formula, system, functional, remark, "activation energy along the proposed path, from the adsorbed reactant [eV]"
Rh(acac)(CO)2(ads) → Rh(CO)2(ads) + acac(ads) on Rh(211) at a precoverage of 11.2 B nm⁻², "1.78 nm² cell, acac: acetylacetonate", optB88-vdW//rev-vdW-DF2, "the same calculation in rev-vdW-DF2 missed its lab check on clean surfaces' barriers; the surface itself rearranges; no saddle, and the path may rise further", 0.88
the reaction AlHCl2* → AlCl2* + H* on Co(0001), -, r²SCAN+rVV10//rev-vdW-DF2, "the same calculation in rev-vdW-DF2 missed its lab check; a bond is so stretched that an adsorbate may be little more than its pieces; no saddle, as the path falls straight to the products; the top lies below the separated reactants or products", -0.05